DFT results

0.25 ML O(hcp)/Ru(0001)-(2×2), surface Ru atom (bonded to H and 9 Ru, and to Al of the adsorbate; 1.2 Å below the adsorbate-free surface's top heavy atom; one of 2 alike) beside reacted AlH3(NMe3) (split into C3H11AlN (on O and Ru) and H (on Ru)), coverage 0.99 per nm² by r²SCAN+rVV10 (remark: other products may be lower) -> bond length Ru-H 1.69 Å, shortest bond length Ru-Ru 2.58 Å, longest bond length Ru-Ru 2.76 Å, bond length Ru-Al (to the adsorbate) 2.53 Å
bare RuAl(110), surface Ru atom (bonded to H, 6 Al and 4 Ru, and to C of the adsorbate; 0.1 Å above the adsorbate-free surface's top heavy atom) beside reacted SiHMe3 (split into C2H6Si (on Ru), H (on Ru) and CH3 (on Ru)), coverage 1.00 per nm² by r²SCAN+rVV10 (remark: other products may be lower) -> bond length Ru-H 1.85 Å, shortest bond length Ru-Al 2.57 Å, longest bond length Ru-Al 2.68 Å, shortest bond length Ru-Ru 2.82 Å, longest bond length Ru-Ru 3.07 Å, bond length Ru-C (to the adsorbate) 2.35 Å